Simulation summary

When a Br atom (bonded to Hf, and to Ti of the surface; one of 4 alike) of intact adsorbed HfBr4 on hydroxylated (001) face of anatase-phase TiO2 bearing 4.7 terminal OH groups per square nanometer (adsorbed at a surface density of 0.78 × 10¹⁴ per cm²) is calculated with r2SCAN ΔSCF on r2SCAN+rVV10 geometries (remark: not checked against measurements; the real surface's full reconstruction is left out), the Br 3d5/2 binding energy minus that of Br bonded to Hf in gaseous HfBr4 is -2.06 eV, the initial-state contribution to the Br 3d5/2 core-level shift relative to Br bonded to Hf in gas-phase HfBr4 is -0.63 eV and the Br 3d5/2 BE shift due to final-state effects, referenced to Br bound to Hf in HfBr4 vapor is -1.43 eV.